Calculated properties

Calculations on the point defect v_Cs (q = 0) in Dion–Jacobson layered perovskite Nb2BiCsO7 (44 atoms per supercell, pure elements as reference) with PBEsol yield a formation energy of 4.87 eV.
With PBEsol, we obtain for the (1 0 0) surface of hafnium(IV) oxide (Pmn2_1, orthorhombic) (film thickness 6.8 Å) an electron affinity of 2.17 eV. When HfO2 (phase not stated) is measured, the electron affinity is 2.5 eV.
Calculations on the point defect In_Cd in ordered Cd0.25Zn0.75Se (Cm, monoclinic) (1 of 4 replaced) with r²SCAN yield a lattice constant a of 15.25 Å, a lattice constant b of 4.081 Å, a lattice constant c of 7.126 Å, a mean distance from the doped site to its 4 nearest neighbours of 2.683 Å and a change in volume per atom of 1.190 %.
Calculations on the (0 0 1) surface of AuCsTe2Se (C2/c, monoclinic) (film thickness 11.4 Å) with r²SCAN yield a computed smallest direct gap of 1.207 eV.
With r2SCAN+D3(BJ), we obtain for the point defect v_Cl (q = 0) in RhKCs2Cl6 (Fm-3m, cubic) (40-atom host supercell) a computed widest gap near the Fermi level of 1.250 eV and a computed gap between filled and empty levels of 1.250 eV.
With HSE06, we obtain for the point defect Re_Ni in wolframite-type nickel(II) molybdate (P2/c, monoclinic) (1 of 4 replaced) (remark: not the ground state; doubtful: the result may have an error that comes from the set-up or the analysis) a largest spin moment on one atom of 1.718 μB.
Calculations on Bi2AuY (P4/nmm, tetragonal) with PET-OMat-S (machine-learned potential) (remark: without LO-TO splitting) yield a highest zone-center phonon frequency of 121 cm-1.
With r2SCAN+SOC, we obtain for the point defect Va_Ta (q = 0) in V2TaHfGe2 (P4mm, tetragonal) (24-atom host supercell) a density of states within about 0.4 eV of the Fermi level of 0.508 states/eV per atom.
Calculations on Cu2PtFe (P4mm, tetragonal) with PBEsol yield a net magnetic moment of 0.74 μB/atom.
With r2SCAN+SOC, we obtain for the point defect Zn_Cu in L21 AlCu2Hf (1 of 16 replaced) a density of states within about 0.4 eV of the Fermi level of 0.295 states/eV per atom.
With LDA, we obtain for a neutral Al vacancy (next to 2 As and 2 Sb) in Ga3Al3As2Sb4 (Pmm2) (24-atom cell) a computed gap between filled and empty levels of 0.000 eV.
With PBEsol, we obtain for Ni3PdTi3P4 (Pm, monoclinic) a computed band gap of 0.00 eV.